crystal & case & method & remark & nuclear quadrupole coupling constant C_Q of ¹⁷O [MHz] \\
\hline
low-density amorphous InGaZnO$_{4}$ (4.75 g/cm³) & O atom (bonded to 2 In and 1 Ga; 3.03 Å from the defect) at an O vacancy (charge +2; the missing O was bonded to 3 In; nearest metals In at 2.3 Å, In at 2.5 Å, In at 2.7 Å, Ga at 3.2 Å and Ga at 3.6 Å) & HSE06 on r2SCAN geometries & such values missed their lab check; a learned potential made the glass & 6.19 \\